α-cristobalite SiO2(101) surface with 4.9 single silanols/nm², etch step (*O)3Ge(OH) + HCl(g) → (*O)3GeCl + H2O(g) (HCl replacing OH; Ge in place of the reacting Si atom), 1.63 nm² cell
functional: RPBE//r2SCAN+rVV10
remark: r2SCAN+rVV10 missed its lab check on barriers
intrinsic activation barrier (referenced to the adsorbed reactants): 0.70 eV
energy of the transition state with respect to the infinitely separated reactants: 0.59 eV
energy barrier for the back reaction from the adsorbed product complex: 0.82 eV